When a S substitutional on N next to a B substitutional on Al in w-AlN (charge 0, spin 1/2, about Cs symmetry, nucleus: Al with 4 N at 1.90 to 1.93 Å, 3.12 Å from the atom with the most spin, mean of 2 alike) is calculated with PBEsol on HSE06 geometries (remark: this charge is never the stable one; the sign means little, as η is near 1), the quadrupole coupling eQVzz/h of ²⁷Al is -1.51 MHz.